Calculated properties

Formula, Case, Functional, Remark, Result
clean (100)-oriented TiN surface, "reaction C4H10O3P* + H2O → BuPO3H2 + OH* at a full inhibitor layer of butylphosphonic acid (bound by BuPO3H2 → PC4H10O3* + ½ H2; 5.6 per nm²), 1.78 nm² cell, gas at 10 Pa", transition-state theory on optB88-vdW//r2SCAN+rVV10, r2SCAN+rVV10 missed its lab check on layers' densities and losses; a higher saddle may lie on the way, log10 of the back-reaction rate constant in s⁻¹ at 250 °C 9.2; lg of the reactive collision probability at the surface at 250 °C -19.4
bare Cu(111) surface, "reaction Ru(acac)3 → C15H20O6Ru* + H* (by C-H scission; Ru(acac)3 = tris(acetylacetonato)ruthenium), 1.48 nm² cell, gas at 10 Pa", transition-state theory on optB88-vdW//r2SCAN+rVV10, "r2SCAN+rVV10 missed its lab check on sticking probabilities; a lower, reacted state exists; with estimated vibrations", activation energy for reaction out of the adsorbed state from the Arrhenius equation at 250 °C 0.89 eV; log10 of the rate constant from the adsorbed state in s⁻¹ at 250 °C 4.1; log10 of the back-reaction rate constant in s⁻¹ at 250 °C 2.4; lg of the reactive collision probability at the surface at 250 °C -9.7
α-cristobalite SiO2(101) with 4.9 Q³ silanols per nm², "reaction O-[C3H9Si]* + MoCl5 → O-MoCl4* + [C3H9Si]Cl at a full inhibitor layer of (dimethylamino)trimethylsilane (bound by SiMe3(NMe2) + H* → SiC3H9* + C2H7N; 2.5 per nm²), less one molecule per cell,, 1.63 nm² cell", rev-vdW-DF2//r2SCAN+rVV10, not checked against measurements, E(adsorbed products) − E(separated reactants) 0.12 eV; E(separated products) − E(separated reactants) -0.15 eV
bare Ru(0001) surface, "dimethylbis(methylcyclopentadienyl)hafnium adsorbed on a full inhibitor layer of butanethiol (bound by BuSH → C4H9S* + ½ H2; 5.7 per nm²), less one molecule per cell,, 1.57 nm² cell", optB88-vdW//r2SCAN+rVV10, not checked against measurements, molecular adsorption energy (negative if bound) -0.95 eV